{"compound": "Br1 Cl1 Mn1", "space_group": "Pnma, #62", "method": "r2SCAN+U", "formation energy [eV/atom]": -1.44}
{"compound": "intermetallic SrAu2Be2", "space_group": "I4/mmm, #139", "method": "r2SCAN", "formation energy [eV/atom]": -0.28}
{"compound": "bromine trichloride", "space_group": "Immm, #71", "system": "no spin", "method": "PBE", "formation energy [eV/atom]": 0.01}
{"compound": "rock-salt MgSe", "space_group": "Fm-3m", "method": "r2SCAN+rVV10", "formation energy [eV/atom]": -1.47, "expt.": "formation enthalpy -272 kJ/mol (NaCl type (B1), 298 K)"}
{"compound": "intermetallic CrAu2", "space_group": "P6/mmm, #191", "method": "PBE", "formation energy [eV/atom]": 0.13}
{"compound": "lead lutetium selenide (PbLu2Se4)", "space_group": "C2/m, #12", "method": "r2SCAN+rVV10", "formation energy [eV/atom]": -1.67}
{"compound": "lutetium copper sulfide (LuCuS2)", "space_group": "P21/c, #14", "method": "r2SCAN", "formation energy [eV/atom]": -1.51}
{"compound": "intermetallic Gd2Mg3Tl3", "space_group": "Fmmm, #69", "method": "LDA", "formation energy [eV/atom]": -0.33}
{"compound": "cesium silver chloride (CsAgCl2)", "space_group": "R-3m, #166", "method": "r2SCAN", "formation energy [eV/atom]": -1.40}
{"compound": "ordered Ag2Te0.5S0.5", "space_group": "P21, #4", "method": "r2SCAN+rVV10", "formation energy [eV/atom]": -0.07}
{"compound": "rubidium silver vanadium selenide (RbAg2VSe4)", "space_group": "Pma2, #28", "method": "r2SCAN+rVV10", "formation energy [eV/atom]": -0.67}
{"compound": "magnesium thorium fluoride (MgThF6)", "space_group": "Fm-3m, #225", "method": "r2SCAN", "formation energy [eV/atom]": -4.13}
{"compound": "Pb2LuSbO6", "space_group": "R3", "method": "r2SCAN", "formation energy [eV/atom]": -2.06}
{"compound": "Ti2OsCu3Al2", "space_group": "Pn-3m", "method": "PBE", "formation energy [eV/atom]": -0.35}
{"compound": "scandium rhodium boride (ScRh3B)", "space_group": "Pm-3m, #221", "method": "r2SCAN", "formation energy [eV/atom]": -0.80}
{"compound": "SiOTe", "space_group": "R-3", "method": "PBE", "formation energy [eV/atom]": -1.30}
{"compound": "palladium platinum iodide (PdPtI4)", "space_group": "C2/c, #15", "method": "optB86b-vdW", "formation energy [eV/atom]": -0.13}
{"compound": "Zn2Si2AsP3", "space_group": "Pc", "method": "r2SCANh", "formation energy [eV/atom]": -0.38}
{"compound": "sodium metaphosphate", "space_group": "P31, #144", "method": "HSE06", "formation energy [eV/atom]": -2.27, "expt.": "(NaPO3)3 (Pnma): formation enthalpy -873 kcal/mol, or -2.52 eV/atom (298 K)"}
{"compound": "rock-salt yttrium(III) phosphide", "space_group": "Fm-3m, #225", "method": "PBE", "formation energy [eV/atom]": -1.67, "expt.": "formation enthalpy -73.7 kcal/mol (NaCl type)"}
{"compound": "B1 C4 Y1", "space_group": "I41/amd, #141", "method": "r2SCAN", "formation energy [eV/atom]": -0.01}
{"compound": "disilver selenide", "space_group": "Cmcm, #63", "method": "r2SCAN", "formation energy [eV/atom]": -0.08, "expt.": "Ag2Se (P212121): formation enthalpy -38 kJ/mol, or -0.131 eV/atom (298 K)"}
{"compound": "sodium praseodymium manganese oxide (NaPrMn2O6)", "space_group": "Cmmm, #65", "method": "r2SCAN", "formation energy [eV/atom]": -2.44}
{"compound": "C1 Ge3 Ti5", "space_group": "P63/mcm, #193", "method": "r2SCAN", "formation energy [eV/atom]": -0.84}
{"compound": "cesium silver gold chloride (Cs2AgAuCl6)", "space_group": "P4/mbm, #127", "method": "r2SCAN+rVV10", "formation energy [eV/atom]": -1.29}
{"compound": "Be2Fe(PO4)2", "space_group": "P-3", "method": "r2SCAN+U", "formation energy [eV/atom]": -2.61}
{"compound": "Ba3 In2 O4 Te2", "space_group": "Amm2, #38", "method": "r2SCAN+rVV10", "formation energy [eV/atom]": -2.01}
{"compound": "B1 O4 Sb1", "space_group": "Cmcm, #63", "method": "r2SCAN", "formation energy [eV/atom]": -1.82}
{"compound": "intermetallic YAu9", "space_group": "C2/m, #12", "method": "r2SCAN", "formation energy [eV/atom]": -0.28}
{"compound": "lithium cobalt sulfide (Li2CoS2)", "space_group": "I212121, #24", "method": "r2SCAN", "formation energy [eV/atom]": -1.04}
{"compound": "CaAl2O4", "space_group": "Fd-3m", "method": "r2SCANh", "formation energy [eV/atom]": -3.20, "expt.": "CaAl2O4 (P21/c): formation enthalpy -2323 kJ/mol (298 K)"}
{"compound": "Br1 Cl3 H2 O1", "space_group": "Cm, #8", "method": "r2SCAN", "formation energy [eV/atom]": -0.45}